amorphous Al2O3 with 7.2 F per nm², with adsorbed W(CO)6, coverage 0.90 per nm², intact | r2SCAN+rVV10 (remark: one small patch, and a learned potential made the glass; the surface is metastable, as it has a lower form) | deformation energy of the substrate 0.23 eV | distortion energy of the adsorbate, E_dist,ads 0.11 eV | adsorbate-surface interaction energy E_int at the adsorbed geometry -1.30 eV | ΔE_c,nl on adsorption (nonlocal dispersion term) -0.40 eV
Cl2 on aminated monoclinic-phase HfO2(001), 3.8 μ₂-NH2 and 3.8 μ₂-OH per nm², coverage 0.95 per nm², intact | r2SCAN+rVV10 (remark: the surface is metastable, as it has a lower form; at best metastable, as a reacted form is lower in r2SCAN+rVV10; a bond of the surface opens) | deformation energy of the substrate 0.90 eV | distortion energy of the adsorbate, E_dist,ads 0.66 eV | adsorbate-surface interaction energy E_int at the adsorbed geometry -2.20 eV | ΔE_c,nl on adsorption (nonlocal dispersion term) -0.24 eV | ΔE_ZPE on adsorption 0.03 eV | highest harmonic wavenumber of the adsorbate 293 cm⁻¹
SiMe3Cl adsorbed on GaAs(100)-(2×2), ending in As-S pairs, coverage 0.78 per nm², intact | r2SCAN+rVV10 | deformation energy of the substrate 0.01 eV | distortion energy of the adsorbate, E_dist,ads 0.01 eV | adsorbate-surface interaction energy E_int at the adsorbed geometry -0.61 eV | ΔE_c,nl on adsorption (nonlocal dispersion term) -0.35 eV
CF2 adsorbed on α-cristobalite SiO2(101) with 4.9 Si-H per nm², coverage 0.61 per nm², intact | r2SCAN+rVV10 (remark: at best metastable, as a reacted form is lower in r2SCAN+rVV10) | deformation energy of the substrate 0.01 eV | distortion energy of the adsorbate, E_dist,ads 0.00 eV | adsorbate-surface interaction energy E_int at the adsorbed geometry -0.22 eV | ΔE_c,nl on adsorption (nonlocal dispersion term) -0.12 eV | ΔE_ZPE on adsorption 0.02 eV | highest harmonic wavenumber of the adsorbate 1213 cm⁻¹
HNMe2 adsorbed on Ge(100)-(2×1), with one SH and one H on each dimer, and every SH on the same side of the row, coverage 0.78 per nm², intact | r2SCAN+rVV10 (remark: at best metastable, as a reacted form is lower in r2SCAN+rVV10) | deformation energy of the substrate 0.03 eV | distortion energy of the adsorbate, E_dist,ads 0.00 eV | adsorbate-surface interaction energy E_int at the adsorbed geometry -0.46 eV | ΔE_c,nl on adsorption (nonlocal dispersion term) -0.20 eV
HNMe2 adsorbed on bare diamond(100), with symmetric dimers (2×1), coverage 0.99 per nm², intact | r2SCAN+rVV10 (remark: electrons probably enter the slab's conduction band, so it's sensitive to the cell and method) | deformation energy of the substrate 0.93 eV | distortion energy of the adsorbate, E_dist,ads 0.16 eV | adsorbate-surface interaction energy E_int at the adsorbed geometry -2.17 eV | ΔE_c,nl on adsorption (nonlocal dispersion term) -0.40 eV
hafnium tetrakis(dimethylamide) on bare InAs(110), coverage 0.64 per nm², intact | r2SCAN+rVV10 | deformation energy of the substrate 0.34 eV | distortion energy of the adsorbate, E_dist,ads 1.25 eV | adsorbate-surface interaction energy E_int at the adsorbed geometry -3.51 eV | ΔE_c,nl on adsorption (nonlocal dispersion term) -0.83 eV
CH4 adsorbed on bare GaSb(110), coverage 0.63 per nm², intact | r2SCAN+rVV10 | deformation energy of the substrate 0.00 eV | distortion energy of the adsorbate, E_dist,ads 0.00 eV | adsorbate-surface interaction energy E_int at the adsorbed geometry -0.18 eV | ΔE_c,nl on adsorption (nonlocal dispersion term) -0.11 eV | ΔE_ZPE on adsorption 0.02 eV | highest harmonic wavenumber of the adsorbate 3141 cm⁻¹
CHF3 on clean Ta(110), coverage 0.81 per nm², intact | r2SCAN+rVV10 | deformation energy of the substrate 0.02 eV | distortion energy of the adsorbate, E_dist,ads 0.02 eV | adsorbate-surface interaction energy E_int at the adsorbed geometry -0.26 eV | ΔE_c,nl on adsorption (nonlocal dispersion term) -0.17 eV | ΔE_ZPE on adsorption 0.01 eV | highest harmonic wavenumber of the adsorbate 3094 cm⁻¹
SiMe3Cl adsorbed on AlN(0001), with OH on three in four of the top Al atoms and H2O on the rest, coverage 1.00 per nm², intact | r2SCAN+rVV10 (remark: the slab has an unscreened polarization field; the surface is metastable, as it has a lower form) | deformation energy of the substrate 0.03 eV | distortion energy of the adsorbate, E_dist,ads 0.01 eV | adsorbate-surface interaction energy E_int at the adsorbed geometry -0.49 eV | ΔE_c,nl on adsorption (nonlocal dispersion term) -0.27 eV
ZnEt2 adsorbed on hydroxylated rutile SnO2(110), with 4.7 terminal OH and 4.7 bridging OH per nm², coverage 0.78 per nm², intact | r2SCAN+rVV10 (remark: the gap nearly closes, so it's sensitive to the cell and method; at best metastable, as a reacted form is lower in r2SCAN+rVV10) | deformation energy of the substrate 0.09 eV | distortion energy of the adsorbate, E_dist,ads 0.09 eV | adsorbate-surface interaction energy E_int at the adsorbed geometry -0.88 eV | ΔE_c,nl on adsorption (nonlocal dispersion term) -0.44 eV